DFT results

## K2 Mg1 P2 Sr1 (P4̄m2)
TASK results
electron effective mass m*: 0.30 m_e

## Al1 In2 Mg1 Sr1 (I4̄m2)
BEEF-vdW results
ρ_0λ along c: 47.35 10⁻¹⁶ Ω m²

## In1 Zn1 Zr2 (I4/mmm)
GGA-PBEsol results
calculated electronic band gap: 0.0 eV

## As1 Mg1 Na1 (F4̄3m)
r²SCAN0 results
calculated minimum direct energy gap: 2.693 eV